First-principles data

With transition-state theory on r²SCAN+rVV10, we obtain for the reaction O-H* + SiH3(NiPr2) → O-SiH2(NiPr2)* + H2 (SiH3(NiPr2) = (diisopropylamino)silane) on amorphous SiO₂ film surface with an areal OH density of 4.1/nm² (1.45 nm² supercell, gas pressure 10 Pa) (remark: this method missed its lab check on sticking probabilities; one patch of a glass that a learned potential made; the adsorbed and transition states count from slightly different forms of the surface; the slab has a lower form; with estimated vibrations) a log₁₀ of the Arrhenius prefactor for the surface reaction starting from the adsorbed state, in s⁻¹, at 250 °C of 12.5 and a log10 of the rate constant from the adsorbed state in s⁻¹ at 250 °C of -3.8.
Calculations on the reaction Ge-H* + Si2H6 → Ge-SiH3* + SiH4 on H-covered Si₀.₅Ge₀.₅(100)-(2×1) in which both atoms of every dimer carry one H each (1.22 nm² supercell, gas pressure 10 Pa) with transition-state theory on r²SCAN+rVV10 (remark: this method missed its lab check on sticking probabilities; one random arrangement of the alloy; with estimated vibrations) yield a log₁₀ of the Arrhenius prefactor for the surface reaction starting from the adsorbed state, in s⁻¹, at 250 °C of 12.5 and a log10 of the rate constant from the adsorbed state in s⁻¹ at 250 °C of -7.3.
Calculations on the reaction [C4H9S]* + Ru(cymene)(chd) → [C4H9S]Ru(cymene)* + chd (Ru(cymene)(chd) = (1,3-cyclohexadiene)(p-cymene)ruthenium) at a full inhibitor layer of butanethiol (bound by BuSH → C4H9S* + ½ H2; 5.7 per nm²), less one molecule per cell, on pristine Ru(0001) (1.57 nm² supercell, gas pressure 10 Pa) with transition-state theory on r²SCAN+rVV10 (remark: not checked against measurements; from a constrained structure, not a true saddle; its electronic state is in doubt; with estimated vibrations) yield a log₁₀ of the Arrhenius prefactor for the surface reaction starting from the adsorbed state, in s⁻¹, at 250 °C of 12.3 and a log10 of the rate constant from the adsorbed state in s⁻¹ at 250 °C of -32.7.
With transition-state theory on r²SCAN+rVV10, we obtain for the reaction O-[C4H12NSi]* + HfCp(OMe)3 → O-Hf(C5H5)(OMe)2* + [C4H12NSi]OMe (HfCp(OMe)3 = (cyclopentadienyl)trimethoxohafnium) at a full inhibitor layer of bis(dimethylamino)dimethylsilane (bound by SiMe2(NMe2)2 + H* → SiC4H12N* + C2H7N; 1.7 per nm²), less one molecule per cell, on amorphous HfO₂ film surface with an areal OH density of 6.7/nm² (1.19 nm² supercell, gas pressure 10 Pa) (remark: not checked against measurements; one patch of a glass that a learned potential made; with estimated vibrations) a log₁₀ of the Arrhenius prefactor for the surface reaction starting from the adsorbed state, in s⁻¹, at 250 °C of 13.1 and a log10 of the rate constant from the adsorbed state in s⁻¹ at 250 °C of -5.8.
With transition-state theory on r²SCAN+rVV10, we obtain for the reaction Hf(NMe2)4 → Hf(NMe2)3* + NMe2* (Hf(NMe2)4 = tetrakis(dimethylamido)hafnium) at a full inhibitor layer of methanethiol (bound by MeSH → CH3S* + ½ H2; 6.1 per nm²) on pristine Cu(111) (1.48 nm² supercell, gas pressure 10 Pa) (remark: not checked against measurements; a surface atom is drawn up, over an unknown barrier; an unconfirmed saddle; with estimated vibrations) a log₁₀ of the Arrhenius prefactor for the surface reaction starting from the adsorbed state, in s⁻¹, at 250 °C of 9.9 and a log10 of the rate constant from the adsorbed state in s⁻¹ at 250 °C of -12.4.
Calculations on the reaction WF6 → WF5* + F* on amorphous Al2O3 with 7.2 OH per nm² (1.11 nm² cell, gas at 10 Pa) with transition-state theory on r²SCAN+rVV10 (remark: this method missed its lab check on sticking probabilities; a higher saddle may lie on the way; includes a surface proton's move; one patch of a glass that a learned potential made; other bonds change too; the saddle may be that of another motion; the slab has a lower form) yield a log₁₀ of the Arrhenius prefactor for the surface reaction starting from the adsorbed state, in s⁻¹, at 250 °C of 13.5 and a log10 of the rate constant from the adsorbed state in s⁻¹ at 250 °C of 8.6.
With transition-state theory on r²SCAN+rVV10, we obtain for the reaction Hf(NMe2)4 → HfC8H24N4(H2)* (in which the surface's O-H bond parts, with what it took from the surface in brackets; Hf(NMe2)4 = tetrakis(dimethylamido)hafnium) at a full inhibitor layer of (dimethylamino)trimethylsilane (bound by SiMe3(NMe2) + H* → SiC3H9* + C2H7N; 2.7 per nm²) on amorphous WO₃ with an OH density of 4.1 nm⁻², as a model of native W oxide (1.46 nm² supercell, gas pressure 10 Pa) (remark: not checked against measurements; a higher saddle may lie on the way; from a constrained structure, not a true saddle; one patch of a glass that a learned potential made; with estimated vibrations) a log₁₀ of the Arrhenius prefactor for the surface reaction starting from the adsorbed state, in s⁻¹, at 250 °C of 9.6 and a log10 of the rate constant from the adsorbed state in s⁻¹ at 250 °C of -18.4.
Calculations on the reaction [C6H6N]* + Zr(NMe2)4 → NMe2* + [C6H6N]Zr(NMe2)3 (Zr(NMe2)4 = tetrakis(dimethylamido)zirconium) at a full inhibitor layer of aniline (bound by aniline → C6H6N* + ½ H2; 4.5 per nm²) on bare TiN(100) slab (1.78 nm² supercell, gas pressure 10 Pa) with transition-state theory on r²SCAN+rVV10 (remark: not checked against measurements; from a constrained structure, not a true saddle; its electronic state is in doubt; with estimated vibrations) yield a log₁₀ of the Arrhenius prefactor for the surface reaction starting from the adsorbed state, in s⁻¹, at 250 °C of 7.4 and a log10 of the rate constant from the adsorbed state in s⁻¹ at 250 °C of -30.2.
Calculations on the reaction butanal → C4H7O* + H* (as an enolate) on hydroxylated monoclinic ZrO2(-111), with 4.5 bridging OH per nm² (1.33 nm² cell, gas at 10 Pa) with transition-state theory on r²SCAN+rVV10 (remark: this method missed its lab check on sticking probabilities; includes a rearrangement of the surface; with estimated vibrations) yield a log₁₀ of the Arrhenius prefactor for the surface reaction starting from the adsorbed state, in s⁻¹, at 250 °C of 11.8 and a log10 of the rate constant from the adsorbed state in s⁻¹ at 250 °C of 7.1.
Calculations on the reaction N-H* + SiMe3(NMe2) → N-SiMe3* + HNMe2 (SiMe3(NMe2) = (dimethylamino)trimethylsilane) on β-Si₃N₄(0001) (surface groups per nm²: 6.0 Si-H, 6.0 NH) (1.50 nm² supercell, gas pressure 10 Pa) with transition-state theory on r²SCAN+rVV10 (remark: this method missed its lab check on sticking probabilities) yield a log₁₀ of the Arrhenius prefactor for the surface reaction starting from the adsorbed state, in s⁻¹, at 250 °C of 8.7 and a log10 of the rate constant from the adsorbed state in s⁻¹ at 250 °C of -12.0.
Calculations on the reaction [C4H7O]* + Mo(PhEt)2 → [C4H7O]Mo(PhEt)* + PhEt (Mo(PhEt)2 = bis(ethylbenzene)molybdenum) at a full inhibitor layer of butanal (bound by butanal → C4H7O* + ½ H2; 4.0 per nm²), less one molecule per cell, on bare W(110) (1.48 nm² cell, gas at 10 Pa) with transition-state theory on r²SCAN+rVV10 (remark: not checked against measurements; from a constrained structure, not a true saddle; the true top may be higher; with estimated vibrations) yield a log₁₀ of the Arrhenius prefactor for the surface reaction starting from the adsorbed state, in s⁻¹, at 250 °C of 11.6 and a log10 of the rate constant from the adsorbed state in s⁻¹ at 250 °C of -0.4.
Calculations on the reaction Mo(NtBu)2(NMe2)2 → Mo(NtBu)(NMe2)2* + NtBu* (Mo(NtBu)2(NMe2)2 = bis(tert-butylimido)bis(dimethylamido)molybdenum) at a full inhibitor layer of trimethoxy(propyl)silane (bound by Si(nPr)(OMe)3 → SiC5H13O2* + CH2O* + ½ H2; 2.0 per nm²), less one molecule per cell, on pristine Mo(110) (1.54 nm² supercell, gas pressure 10 Pa) with transition-state theory on r²SCAN+rVV10 (remark: not checked against measurements; a structure isn't fully relaxed; from a constrained structure, not a true saddle; the inhibitors move aside, over an unknown barrier; the top may be a constrained point on the way into the layer; with estimated vibrations) yield a log₁₀ of the Arrhenius prefactor for the surface reaction starting from the adsorbed state, in s⁻¹, at 250 °C of 9.9 and a log10 of the rate constant from the adsorbed state in s⁻¹ at 250 °C of -26.5.
With transition-state theory on r²SCAN+rVV10, we obtain for the reaction [C6H6N]* + Hf(NMe2)4 → NMe2* + [C6H6N]Hf(NMe2)3 (Hf(NMe2)4 = tetrakis(dimethylamido)hafnium) at a full inhibitor layer of aniline (bound by aniline → C6H6N* + ½ H2; 4.3 per nm²) on bare NiAl(110) slab (0.92 nm² supercell, gas pressure 10 Pa) (remark: not checked against measurements; an inhibitor lifts off the surface, over an unknown barrier; from a constrained structure, not a true saddle; its electronic state is in doubt; with estimated vibrations) a log₁₀ of the Arrhenius prefactor for the surface reaction starting from the adsorbed state, in s⁻¹, at 250 °C of 8.5 and a log10 of the rate constant from the adsorbed state in s⁻¹ at 250 °C of -35.6.
With transition-state theory on r²SCAN+rVV10, we obtain for the reaction O-[C4H12NSi]* + Ru(EtCp)2 → O-Ru(EtCp)* + [C4H12NSi]EtCp (Ru(EtCp)2 = bis(ethylcyclopentadienyl)ruthenium) at a full inhibitor layer of bis(dimethylamino)dimethylsilane (bound by SiMe2(NMe2)2 + H* → SiC4H12N* + C2H7N; 1.4 per nm²), less one molecule per cell, on Cu₂O(100) surface bearing 5.6 bridging OH groups per nm², representing the native oxide of copper (1.43 nm² supercell, gas pressure 10 Pa) (remark: not checked against measurements; from a constrained structure, not a true saddle; with estimated vibrations) a log₁₀ of the Arrhenius prefactor for the surface reaction starting from the adsorbed state, in s⁻¹, at 250 °C of 13.6 and a log10 of the rate constant from the adsorbed state in s⁻¹ at 250 °C of -30.8.
Calculations on the reaction Si-H* + Ru(tmm)(CO)3 → Si-Ru(CO)3(tmm·H)* (Ru(tmm)(CO)3 = tricarbonyl(trimethylenemethane)ruthenium) at a full inhibitor layer of butylphosphonic acid (bound by BuPO3H2 + H* → PC4H10O3* + H2; 5.1 per nm²) on H-capped silicon (100)-(2×1) surface, one H on each atom of the dimers (1.18 nm² supercell, gas pressure 10 Pa) with transition-state theory on r²SCAN+rVV10 (remark: not checked against measurements; a surface atom is drawn up, over an unknown barrier; from a constrained structure, not a true saddle; its electronic state is in doubt; other bonds change too; with estimated vibrations) yield a log₁₀ of the Arrhenius prefactor for the surface reaction starting from the adsorbed state, in s⁻¹, at 250 °C of 14.4 and a log10 of the rate constant from the adsorbed state in s⁻¹ at 250 °C of -46.7.
With transition-state theory on r²SCAN+rVV10, we obtain for the reaction Ru(tmm)(CO)3 → Ru(tmm)(CO)2* + CO (Ru(tmm)(CO)3 = tricarbonyl(trimethylenemethane)ruthenium) at a full inhibitor layer of acetic acid (bound by AcOH + OH* → C2H3O2* + H2O; 3.9 per nm²), less one molecule per cell, on amorphous Ta₂O₅ film surface with an areal OH density of 4.7/nm² (1.27 nm² supercell, gas pressure 10 Pa) (remark: not checked against measurements; from a constrained structure, not a true saddle; one patch of a glass that a learned potential made; the slab has a lower form; with estimated vibrations) a log₁₀ of the Arrhenius prefactor for the surface reaction starting from the adsorbed state, in s⁻¹, at 250 °C of 12.8 and a log10 of the rate constant from the adsorbed state in s⁻¹ at 250 °C of -6.8.
Calculations on the reaction HfCl4 → HfCl3* + Cl* at a full inhibitor layer of (dimethylamino)trimethylsilane (bound by SiMe3(NMe2) → SiC3H9* + C2H6N*; 1.3 per nm²) on bare C54 TiSi₂(001) surface (1.57 nm² supercell, gas pressure 10 Pa) with transition-state theory on r²SCAN+rVV10 (remark: not checked against measurements; from a constrained structure, not a true saddle; the inhibitors move aside, over an unknown barrier; the slab has a lower form; the top may be a constrained point on the way into the layer; with estimated vibrations) yield a log₁₀ of the Arrhenius prefactor for the surface reaction starting from the adsorbed state, in s⁻¹, at 250 °C of 13.5 and a log10 of the rate constant from the adsorbed state in s⁻¹ at 250 °C of 11.0.
With transition-state theory on r²SCAN+rVV10, we obtain for the reaction O-H* + MoCl5 → O-MoCl4* + HCl at a full inhibitor layer of butanethiol (bound by BuSH + OH* → C4H9S* + H2O; 2.7 per nm²), less one molecule per cell, on amorphous TiO2 with 4.1 OH per nm² (1.46 nm² cell, gas at 10 Pa) (remark: not checked against measurements; from a constrained structure, not a true saddle; one patch of a glass that a learned potential made; the true top may be higher; with estimated vibrations) a log₁₀ of the Arrhenius prefactor for the surface reaction starting from the adsorbed state, in s⁻¹, at 400 °C of 13.2 and a log10 of the rate constant from the adsorbed state in s⁻¹ at 400 °C of 2.4.
Calculations on the reaction Ti(NMe2)4 → Ti(NMe2)3* + NMe2* (Ti(NMe2)4 = tetrakis(dimethylamido)titanium) on pristine Co(0001) (0.84 nm² supercell, gas pressure 10 Pa) with transition-state theory on r²SCAN+rVV10 (remark: this method missed its lab check on sticking probabilities; crowded by its periodic images; the saddle may be that of another motion) yield a log₁₀ of the Arrhenius prefactor for the surface reaction starting from the adsorbed state, in s⁻¹, at 250 °C of 12.7 and a log10 of the rate constant from the adsorbed state in s⁻¹ at 250 °C of 7.5.